Calculations on a Zn atom (bonded to 3 O; to 4 O without the defect; 2.61 Å from the defect) at an O vacancy holding one H (charge +1; as H on metal; the missing O was bonded to 2 In and 1 Zn; nearest metals In at 2.0 Å, In at 2.2 Å, Zn at 2.6 Å, Ga at 3.4 Å and Ga at 3.6 Å) in amorphous InGaZnO$_{4}$ with HSE06 on r²SCAN geometries (remark: such values missed their lab check; a learned potential made the glass; includes a lasting rearrangement of the glass) yield a ⁶⁷Zn NQCC (C_Q) of 53.7 MHz.

With DFT (PBEsol), we obtain for the Σ19 (32-50)[0001] symmetric tilt grain boundary in hcp Ru (remark: the same calculation in r2SCAN missed its lab check; a lower structure may exist) a σ$_{GB}$ (grain boundary energy) of 1.750 J m⁻².